Crystal; Space group; Theory; Minimum optical phonon frequency ω_min at the Γ point (imaginary modes negative) [cm⁻¹]
Li₂Cu₂CrTe₄; C2/m, no. 12; PET-OMat-S (machine-learned potential); 52.73